Formula & System & Theory & Remark & Result \\
\hline
a-SiO$_2$ (4.1 OH/nm²) & reaction O-[C4H12NSi]* + MoF6 → O-MoF5* + [C4H12NSi]F at a full inhibitor layer of bis(dimethylamino)dimethylsilane (bound by SiMe2(NMe2)2 + H* → SiC4H12N* + C2H7N; 2.1 per nm²), less one molecule per cell,, simulation cell cross-section 1.45 nm² & r²SCAN+rVV10 & not checked against measurements; one patch of a glass that a learned potential made; the reference layer relaxed to a lower form; the slab has a lower form & energy change of reaction from isolated reactants to adsorbed products -0.05 eV; ΔE, separated reactants → separated products -0.02 eV \\
Ti(NH$_3$)Br(ads) → Ti(NH$_3$)(ads) + Br(ads) on TiN(100) with mixed N/Ti termination & - & rev-vdW-DF2 & this method puts whole depositions too far uphill & energy of reaction with all species adsorbed separately 1.10 eV \\
NH$_2$N(ads) → NHN(ads) + H(ads) on the Rh(211) surface & - & optB88-vdW//rev-vdW-DF2 & not checked against measurements & energy of reaction with all species adsorbed separately -0.46 eV \\
C$_2$H$_6$(ads) → 2 CH$_3$(ads) on Al$_3$Ta(110) with Al termination & - & r²SCAN+rVV10//rev-vdW-DF2 & not checked against measurements & energy of reaction with all species adsorbed separately 0.23 eV \\
amorphous WO$_3$ with an OH density of 4.1 nm⁻², as a model of native W oxide & reaction O-H* + Ru(dmpd)2 → O-Ru(dmpd)* + Hdmpd (Ru(dmpd)2 = bis(2,4-dimethylpentadienyl)ruthenium), simulation cell cross-section 1.46 nm² & r²SCAN+rVV10 & not checked against measurements; one patch of a glass that a learned potential made & energy change of reaction from isolated reactants to adsorbed products -1.38 eV; ΔE, separated reactants → separated products -0.25 eV; desorption energy E$_{des}$ of the gas-phase product 1.13 eV \\
reaction AlH(N(CH3)3)* → Al(N(CH3)3)* + H* on Al-terminated Al3Ti(110) & - & optB88-vdW//rev-vdW-DF2 & this method puts whole depositions too far uphill & energy of reaction with all species adsorbed separately 0.19 eV \\
CHCC* dissociation to CH* and C2* on the silicon-terminated (021) surface of C49-phase TiSi$_2$ (a < c < b setting) & - & optB88-vdW//rev-vdW-DF2 & not checked against measurements & energy of reaction with all species adsorbed separately 0.21 eV \\
(10$\bar{1}$0) surface of AlN with one NH$_2$ bonded to each outermost aluminum atom and one H to each outermost nitrogen atom & etch step *Al + *NH2 + HF(g) + HF(g) → *Al-F + HF(g) + NH3(g) (HF turning NH2 into NH3, with a second HF as the proton's relay), supercell cross-section 0.93 nm² & RPBE//r²SCAN+rVV10 & not checked against measurements & E(separated products) − E(separated reactants) -1.57 eV; E(adsorbed products) − E(separated reactants) -0.53 eV; energy cost of releasing both volatile products from the surface into the gas phase -1.04 eV \\
reaction MoH2Cp2* → MoHCp2* + H* on Si-terminated tetragonal MoSi2(112) & - & optB88-vdW//rev-vdW-DF2 & this method puts whole depositions too far uphill & energy of reaction with all species adsorbed separately -0.89 eV \\
CH$_2$CCCCH$_2$(a) → CH$_2$CC(a) + CH$_2$C(a) on the (110) face of CsCl-prototype RuSi terminated by both Ru and Si & - & optB88-vdW//rev-vdW-DF2 & not checked against measurements & energy of reaction with all species adsorbed separately -0.29 eV \\
bare W(110) & reaction Ru(tmm)(CO)3 → C7H5O3Ru* + H* (by C-H scission; Ru(tmm)(CO)3 = tricarbonyl(trimethylenemethane)ruthenium) at a full inhibitor layer of acetic acid (bound by AcOH → C2H3O2* + ½ H2; 7.4 per nm²), less one molecule per cell,, 1.48 nm² cell & r²SCAN+rVV10 & not checked against measurements & energy change of reaction from isolated reactants to adsorbed products 2.46 eV \\
reaction Ir(MeCp)* + H* → Ir* + MeCpH* on Ir(211) & MeCpH: 1-methylcyclopentadiene & optB88-vdW//rev-vdW-DF2 & this method puts whole depositions too far uphill & energy of reaction with all species adsorbed separately 0.25 eV \\
dissociation of adsorbed HCl into adsorbed Cl and H on Al/Rh-terminated RhAl(110) & - & r²SCAN+rVV10//rev-vdW-DF2 & not checked against measurements & energy of reaction with all species adsorbed separately -1.77 eV \\
a-Al$_2$O$_3$ (7.2 OH/nm²) & reaction Mo(cht)(CO)3 → Mo(cht)(CO)2* + CO (Mo(cht)(CO)3 = tricarbonyl(cycloheptatriene)molybdenum) at a full inhibitor layer of ethanol (bound by EtOH + OH* → C2H5O* + H2O; 5.4 per nm²), less one molecule per cell,, simulation cell cross-section 1.11 nm² & HSE06-D3(BJ)//r²SCAN+rVV10 & not checked against measurements; a spectator ligand has slipped on or left its metal; one patch of a glass that a learned potential made; the separated products may be too high; the slab has a lower form & ΔE, separated reactants → separated products 1.43 eV \\
porous organosilicate glass (SiCOH) with two methyl groups to three Si (modelled as Si27C18O45H54) & reaction Si-CH3 + H2O → Si-OH + CH4 of one molecule with one Si-CH3 bond, at one 1.84 Å bond picked as typical, with the attacked Si bonded to 3 O and 1 C, and the leaving C to 3 H and 1 Si at angles of 111°, 111° and 112° to the bond & rev-vdW-DF2 on r²SCAN+rVV10 geometries & the same calculation in r2SCAN+rVV10 missed its lab check on reaction energies; the glass is a bond-switching model & reaction energy (relative to the gas-phase molecule and pristine glass, by-product in the gas phase, negative if exothermic) -1.08 eV \\
otherwise adsorbate-free Si(001)-(2×1) slab containing rebonded SB steps & reaction CH3* + H* → CH4(g) (recombinative desorption) at two neighbouring rebonded atoms at a step's foot (Si-CH3 and Si-H), periodic surface cell, 4.73 nm² & r²SCAN+rVV10 & not checked against measurements; a structure isn't fully relaxed; other bonds change too; the steps were kept buckled, though a level form with spins is lower in some methods & ΔE$_{rxn}$ (separated products) 2.06 eV; surface reaction energy excluding product desorption 1.90 eV \\
hydrogen-transfer step HCOOH* + Me-amd* → HCOO* + HMe-amd* over Ru(10$\bar{1}$5) & HMe-amd: N,N'-dimethylacetamidine, Me-amd: N,N'-dimethylacetamidinate & rev-vdW-DF2 & not checked against measurements & energy of reaction with all species adsorbed separately -0.86 eV \\
amorphous-phase HfO$_2$, θ(F) = 6.7 nm⁻² & ligand transfer F* + NbCl5 → Cl* + NbFCl4, which hands Cl to a top Hf atom (originally bonded to 5 F and 1 O), 1.19 nm^2 surface supercell & ωB97M-V//r²SCAN+rVV10 & not checked against measurements; one patch of a glass that a learned potential made; the ligand ends on another atom; the surface is metastable, as it has a lower form & E$_{rxn}$, isolated reactants to isolated products -0.15 eV; desorption energy of the product molecule 0.83 eV \\
bare Pt(111) & reaction Ru(tmm)(CO)3 → Ru(tmm)(CO)2* + CO* (Ru(tmm)(CO)3 = tricarbonyl(trimethylenemethane)ruthenium) at a full inhibitor layer of ethanol (bound by EtOH → C2H5O* + ½ H2; 4.2 per nm²), less one molecule per cell,, 1.67 nm² cell & r²SCAN+rVV10 & not checked against measurements & energy change of reaction from isolated reactants to adsorbed products -0.66 eV \\
CNH$_2$* → CNH* + H* on the Mo/N-terminated β-Mo$_2$N(001) surface & - & rev-vdW-DF2 & not checked against measurements; the program warned about an electronic state & energy of reaction with all species adsorbed separately 0.00 eV \\
splitting of adsorbed cyclo[CH(SiI$_2$)CHCHCHCH] into adsorbed Cp and adsorbed SiI$_2$ on the Si-terminated (111) facet of CoSi$_2$ & - & RPBE//rev-vdW-DF2 & not checked against measurements & energy of reaction with all species adsorbed separately -0.30 eV \\
Si$_{28}$B$_{24}$N$_{54}$C$_8$H$_{10}$ model of amorphous SiBCN with 8 at.% hydrogen & reaction Si-N + NH3 → Si-NH2 + H-N of one molecule with one Si-N bond, attack at Si bearing 3 N and 1 C, one 1.67 Å bond chosen as representative, leaving N attached to 3 Si with its other bonds 124° and 140° from it & rev-vdW-DF2 on r²SCAN+rVV10 geometries & the same calculation in r2SCAN+rVV10 missed its lab check on reaction energies; the glass is a bond-switching model; other bonds change too; this glass's gap and easiest reactions may be those of defects; the attacked bond doesn't fully break & ΔE$_r$ with respect to the isolated gas molecule and the empty glass host (exothermic if < 0) 2.61 eV \\
SiHCl$_3$(ads) → SiCl$_3$(ads) + H(ads) on NiSi(111) with mixed Ni/Si termination & - & optB88-vdW//rev-vdW-DF2 & not checked against measurements & energy of reaction with all species adsorbed separately -1.31 eV \\
Si$_{0.5}$Ge$_{0.5}$(100)-(2×1) slab with every dimer atom bonded to a single F & etch step (*Ge)2GeF2 + H(g) → (*Ge)GeHF2 + *Ge• (H• breaking the Ge-Ge back bond; once the site has reacted with 1 F2), 1.22 nm^2 surface supercell & r²SCAN+rVV10 & not checked against measurements; its electronic state is in doubt; one random arrangement of the alloy & reaction energy ΔE$_r$ from the isolated reactants to the product -1.40 eV \\
the reaction CHC* → C2* + H* on Ni(111) & - & r²SCAN+rVV10//rev-vdW-DF2 & not checked against measurements & energy of reaction with all species adsorbed separately 0.42 eV \\
the reaction Al(C2H5)F2* → Al(C2H5)F* + F* on Al-terminated γ-TiAl(110) & - & RPBE//rev-vdW-DF2 & this method puts whole depositions too far uphill & energy of reaction with all species adsorbed separately 0.44 eV \\
surface reaction SiCl$_2$F$_2$* → SiCl$_2$F* + F* on the Si-terminated MnP-type RhSi(011) surface (axes b < a < c) & - & r²SCAN+rVV10//rev-vdW-DF2 & not checked against measurements & energy of reaction with all species adsorbed separately -1.15 eV \\
the reaction HCOOH* → HCO* + OH* on Mo(110) precovered with 10.7 F per nm² & 1.12 nm² cell & rev-vdW-DF2 & not checked against measurements; the layer rearranges into a higher form than its reference, and a lower one may exist; the layer has a lower arrangement that the search missed & energy of reaction with all species adsorbed separately -1.54 eV \\
elementary step SiClI$_2$* + * → SiClI* + I* on Mo$_3$Si(110) with Si termination & - & RPBE//rev-vdW-DF2 & not checked against measurements & energy of reaction with all species adsorbed separately 0.02 eV \\
the reaction CH2CHCH2* → CH2CH* + CH2* on Si-terminated NiSi2(111) & - & r²SCAN+rVV10//rev-vdW-DF2 & not checked against measurements & energy of reaction with all species adsorbed separately 0.80 eV \\
elementary step SiHF* + * → SiH* + F* on TaSi$_2$(10$\bar{1}$2) with Si termination & - & rev-vdW-DF2 & not checked against measurements; the surface itself rearranges & energy of reaction with all species adsorbed separately 0.04 eV \\
elementary step CH$_3$CH$_2$CH$_2$* + * → CH$_3$CHCH$_2$* + H* on RuAl(100) with Al termination & - & r²SCAN+rVV10//rev-vdW-DF2 & not checked against measurements & energy of reaction with all species adsorbed separately 0.73 eV \\